Calculated properties

Crystal, Space group, System, Theory, Remark, "Step-step interaction coefficient A (energy per unit length A/w², terrace width w) [meV Å]"
Ta, Im-3m, "ledge along [001] on the (110)-oriented surface, single-layer height, without reconstruction", r2SCAN+rVV10 on rescaled PBEsol geometries, not checked against measurements; fitted to a few narrow terraces, 362
Ru, P6_3/mmc, "open ledge with line direction [1-100] on the (0001)-oriented surface, single-layer height, without reconstruction", LDA on rescaled PBEsol geometries, not checked against measurements; not resolved from the numerical error, 198
Mo, Im-3m, "ledge along [1-10] on the (110)-oriented surface, single-layer height, without reconstruction", r2SCAN+rVV10 on rescaled PBEsol geometries, not checked against measurements; not resolved from the numerical error, -401